Calculated properties

amorphous In-Ga oxide (In:Ga = 1:1), O atom (bonded to 3 Ga; 2.81 Å from the defect) at interstitial H (charge -1; as a hydroxyl; nearest metals In at 2.4 Å, Ga at 2.6 Å, In at 2.8 Å, Ga at 3.1 Å and Ga at 3.3 Å) by HSE06 on r2SCAN geometries (remark: such values missed their lab check; a learned potential made the glass; metals trap two of the electrons, and in HSE06 such forms are almost never as stable as charge +1) → ¹⁷O quadrupole coupling C_Q (eQV_zz/h) 3.80 MHz
amorphous In-Ga-Zn oxide (In:Ga:Zn = 1:4:1), O atom (bonded to 1 In and 2 Ga at 1.85 to 2.11 Å) (the higher in coupling of 2 such), defect-free, quenched sample 7 by DFT-r2SCAN (remark: such values missed their lab check; a learned potential made the glass) → ¹⁷O quadrupole coupling C_Q (eQV_zz/h) 5.58 MHz, quadrupolar asymmetry parameter ηQ 0.56